Simulation summary

| Compound | Symmetry | System | Functional | Remark | Result | experimental value |
|---|---|---|---|---|---|---|
| PdCr2Te6 | - | 2D sheet | r2SCAN | - | unit-cell edge length a 6.459 Å; thickness t measured between outermost atomic centres 3.286 Å | - |
| NiAgCu2Al6 | P3m1 | (11-20) surface, 6.2 Å film | r2SCAN | - | calculated band gap 0.00 eV | - |
| InYSe2 | #160 | (11-20) slab, 6.1 Å film | EV93 | - | calculated minimum direct band gap 1.558 eV | - |
| Ag3PdSc3O8 | #12 | neutral point defect V_Ag (site 2 of 2), 30-atom cell, from the pure elements | PBEsol | - | formation energy E_f 1.23 eV | - |
| CoTe2 | #12 | (110) slab, 10.0 Å film | r2SCAN | - | surface energy per unit area 0.77 J m⁻² | - |
| Ag2Na4PSb | #38 | - | r2SCAN | - | unit-cell edge length a 5.645 Å; length of lattice vector b 8.954 Å; unit-cell edge length c 7.562 Å | - |
| SrCaCu2O4 | I4/mmm | - | N12 | - | elastic Debye temperature θD 513.6 K | - |
| Ir2Ti | #65 | (010) slab, 11.8 Å film | r2SCAN | - | density of states N(E) averaged over approximately EF ± 0.2 eV 0.726 states/eV per atom | - |
| RuIr4Co3 | P4/mmm | (110) surface, 7.5 Å film | r2SCAN+rVV10 | doubtful | vacuum work function 5.10 eV | - |
| CuPdBiSe3 | P212121 | - | PBEsol | - | calculated band gap 0.33 eV | - |
| orthorhombic SiSe2 | #72 | point defect Mn_Si, 1 in 12 | r2SCAN+rVV10 | - | calculated max. energy gap near EF 1.006 eV; calculated energy of the lowest unoccupied state relative to the highest occupied state 0.580 eV | undoped SiSe2 (phase not stated): band gap 2.4 eV |
| AlZnAgSe3 | #1 | - | HSE06 | - | atomic volume 24.3 Å^3/atom | - |
| ZnPdSr2 | #160 | (11-20) slab, 6.6 Å film | PBEsol | - | surface energy per unit area 0.69 J m⁻² | - |
| Rh2YAs2 | #129 | - | PET-MAD-S 1.6 (machine-learned potential) | - | lowest ω_opt(Γ) (< 0 if imaginary) 62.06 cm⁻¹ | - |
| HgCd5O6 | #12 | point defect Ga_Cd (site 2 of 3), 1 in 15 | HSE06 | doubtful: it includes the strain energy of another functional's geometry | substitution energy -1.47 eV | - |
| GaPtSc | #157 | point defect Ge_Ga, 1 in 9 | r2SCAN | - | unit-cell edge length a 7.204 Å; unit-cell edge length c 3.456 Å; ⟨dNN⟩ (dopant site, 10-fold coordination) 2.864 Å; relative change in volume per atom -0.105 % | - |
| Pb6S2SeTe3 | #12 | (010) slab, 13.2 Å film | LDA | doubtful: it includes the strain energy of another functional's geometry | surface energy per unit area 0.43 J m⁻² | - |
| Fe2Co3NiPd2 | P-1 | - | HSE06 | - | calculated band gap 0.00 eV | - |
| Al4B4N7P | Pm | - | r2SCAN | - | density of states N(E) averaged over approximately EF ± 0.4 eV 0.097 states/eV per atom | - |
| MgCdZnSe3 | P3m1 | neutral Zn vacancy, 54-atom cell, from the pure elements | r2SCAN | - | formation energy E_f 3.77 eV | - |
| Li2CaHfF8 | I-4 | neutral F vacancy (next to 1 Li), 24-atom cell | DD-r2SCANH | - | calculated max. energy gap near EF 7.584 eV; calculated energy of the lowest unoccupied state relative to the highest occupied state 4.100 eV; net spin magnetisation per cell 1 μ_B; largest on-site spin moment 0.161 μ_B | - |
| AlCu2Ti | #99 | point defect Sc_Ti (site 2 of 3), 1 in 12 | PBEsol | - | density of states N(E) averaged over approximately EF ± 0.4 eV 0.495 states/eV per atom | - |
| LaSrSi4 | #119 | (100) slab, 4.4 Å film | r2SCAN | - | average distance from each atom to its closest neighbor 2.543 Å; film thickness measured between the outermost atomic centers 3.126 Å; smallest interatomic separation 2.297 Å | - |
| PtHfSr2O6 | #12 | - | HSE06 | - | calculated max. energy gap near EF 3.444 eV; calculated energy of the lowest unoccupied state relative to the highest occupied state 3.444 eV | - |